Simulation summary

We ran PET-MAD-S 1.6 (machine-learned potential) on a substitutional Pt impurity at the Rh site (Pt_Rh) (site 2 of 2) in monoclinic Nb1 Rh1 (P2/m, no. 10) (sublattice concentration 1/12) and found that its energy of substitution is -0.52 eV.

We ran SOGGA on a substitutional P impurity at the O site (P_O) in tetragonal Cd1 Mg1 O4 Zn2 (I-4, no. 82) (sublattice concentration 1/16) (remark: doubtful: it includes the strain energy of another functional's geometry) and found that its energy of substitution is 4.79 eV.

When a substitutional Sn impurity at the Y site (Sn_Y) in hexagonal YSi2 (yttrium disilicide) (P6/mmm, no. 191) (sublattice concentration 1/8) is calculated with PET-MAD-S 1.6 (machine-learned potential), the energy of substitution is 3.88 eV.

We ran PET-MAD-S 1.6 (machine-learned potential) on a substitutional Sn impurity at the As site (Sn_As) (site 1 of 2) in tetragonal As2 La1 O8 Sr1 (I-4, no. 82) (sublattice concentration 1/4) and found that its energy of substitution is 2.55 eV.

We ran rev-vdW-DF2 on a substitutional Al impurity at the Cd site (Al_Cd) in orthorhombic Cd2 Hg1 Se4 Zn1 (Amm2, no. 38) (sublattice concentration 1/8) (remark: doubtful: it includes the strain energy of another functional's geometry) and found that its energy of substitution is -0.23 eV.

When Hf substituting for Sc in Sc2FeCo3 (R-3m) (1 in 8) is calculated with MACE-MPA-0 (machine-learned potential), the energy of substitution is -0.10 eV.

We ran PBEsol on a substitutional S impurity at the N site (S_N) in orthorhombic N1 Nb1 O2 Sr1 (Ima2, no. 46) (sublattice concentration 1/6) and found that its energy of substitution is 0.53 eV.

When a substitutional Be impurity at the Co site (Be_Co) in C15 TiCo2 (Fd-3m, no. 227) (sublattice concentration 1/16) is calculated with PBEsol, the energy of substitution is -0.29 eV.

We ran r²SCAN+rVV10 on a substitutional Mn impurity at the Cu site (Mn_Cu) in tetragonal Cu2 F2 S1 Se1 Sr2 (P4mm, no. 99) (sublattice concentration 1/8) and found that its energy of substitution is 0.52 eV.

We ran PBEsol on a substitutional Zr impurity at the La site (Zr_La) in orthorhombic La1 Ni1 O4 Sr1 (Cmcm, no. 63) (sublattice concentration 1/4) (remark: doubtful: the cell isn't fully relaxed) and found that its energy of substitution is 0.30 eV.

When a substitutional Ga impurity at the Zn site (Ga_Zn) in rhombohedral B1 Br2 O3 Rb1 Zn2 (R32, no. 155) (sublattice concentration 1/8) is calculated with HSE06, the energy of substitution is 1.64 eV.

When Zn substituting for Co in CoPt3 (I4/mmm) (1 in 8) is calculated with vdW-DF2 (remark: doubtful: it includes the strain energy of another functional's geometry), the energy of substitution is -0.71 eV.

We ran r²SCAN+rVV10 on Pt substituting for Co in CoNi3Ge2Si2 (Amm2) (1 in 4) and found that its energy of substitution is -0.43 eV.

We ran r2SCAN on a substitutional Zn impurity at the Cu site (Zn_Cu) in tetragonal Al1 Au2 Cu1 Te4 (I-42m, no. 121) (sublattice concentration 1/4) and found that its energy of substitution is -0.73 eV.

When a substitutional Si impurity at the Al site (Si_Al) (12-fold site) in monoclinic Al6 Pd5 (C2/m, no. 12) (sublattice concentration 1/30) is calculated with HSE06, the energy of substitution is 0.97 eV.

We ran BLYP+D3(BJ) on As substituting for Sb in LaAuSb (P63/mmc) (1 in 12) (remark: doubtful: it includes the strain energy of another functional's geometry) and found that its energy of substitution is -0.14 eV.

When a substitutional Zr impurity at the Sc site (Zr_Sc) in cubic Ni4 Pd1 Sc1 (F-43m, no. 216) (sublattice concentration 1/4) is calculated with r2SCAN, the energy of substitution is -0.34 eV.

We ran r²SCAN+D3(BJ)-ATM on a substitutional Ge impurity at the B site (Ge_B) in triclinic As6 B1 Ga1 In4 (P1, no. 1) (sublattice concentration 1/4) (remark: doubtful: it includes the strain energy of another functional's geometry) and found that its energy of substitution is -1.59 eV.

We ran PBEsol on a substitutional Ga impurity at the Ni site (Ga_Ni) (next to 6 Te) in trigonal Ni2 Sb1 Te3 (P-3m1, no. 164) (sublattice concentration 1/12) and found that its energy of substitution is 0.45 eV.

We ran HSE06+D3(BJ) on a substitutional Y impurity at the Zr site (Y_Zr) in trigonal Hf3 S7 Te1 Zr1 (P3m1, no. 156) (sublattice concentration 1/4) and found that its energy of substitution is -0.30 eV.

When Sb substituting for As in Al3BP3As (Pmm2) (1 in 4) is calculated with vdW-DF3-opt1 (remark: doubtful: it includes the strain energy of another functional's geometry), the energy of substitution is 1.34 eV.

We ran PBEsol on a substitutional In impurity at the Al site (In_Al) (next to 1 N) in rhombohedral Al8 C3 N4 (R-3m, no. 166) (sublattice concentration 1/24) and found that its energy of substitution is 2.75 eV.

We ran SevenNet-l3i5 (machine-learned potential) on a substitutional Li impurity at the Zn site (Li_Zn) in rhombohedral Cu6 Zn1 (R-3, no. 148) (sublattice concentration 1/4) and found that its energy of substitution is 0.14 eV.

When Cr substituting for Mo in Zr3MoSi2 (Pmc21) (1 in 4) is calculated with HSE06 (remark: doubtful: it includes the strain energy of another functional's geometry), the energy of substitution is 1.01 eV.

We ran HSE06 on H substituting for O (site 4 of 4) in NaFeSO4F (P-1) (1 in 16) (remark: doubtful: it includes the strain energy of another functional's geometry) and found that its energy of substitution is 4.48 eV.

When a substitutional Te impurity at the Ge site (Te_Ge) in cubic In2Ge2O7 (indium germanate) (Fd-3m, no. 227) (sublattice concentration 1/8) is calculated with PBEsol, the energy of substitution is 3.27 eV.

When Ba substituting for Sr (site 1 of 2) in Sr2Bi2O7 (Imma) (1 in 8) is calculated with BLYP (remark: doubtful: it includes the strain energy of another functional's geometry), the energy of substitution is 0.45 eV.

We ran r²SCAN+D3(BJ)-ATM on a substitutional In impurity at the Al site (In_Al) in a sheet of Al1 As1 S1 Si1 (sublattice concentration 1/12) and found that its energy of substitution is 0.71 eV.

We ran r²SCAN+SOC on a substitutional Hf impurity at the Zr site (Hf_Zr) in monoclinic Au6 Mg1 Zr1 (C2/m, no. 12) (sublattice concentration 1/4) (remark: doubtful: it includes the strain energy of another functional's geometry) and found that its energy of substitution is 0.14 eV.

We ran r2SCAN on a substitutional Hg impurity at the In site (Hg_In) (site 1 of 2) in orthorhombic Al1 In2 P3 (C222_1, no. 20) (sublattice concentration 1/8) and found that its energy of substitution is 1.88 eV.

We ran r2SCAN on a substitutional Si impurity at the As site (Si_As) (site 1 of 2) in orthorhombic Al2 As1 P1 (C222, no. 21) (sublattice concentration 1/12) and found that its energy of substitution is 2.70 eV.

When a substitutional Pd impurity at the Ta site (Pd_Ta) (site 1 of 2) in 6R-tantalum disulfide (sublattice concentration 1/8) is calculated with HSE06+D3(BJ), the energy of substitution is 3.43 eV.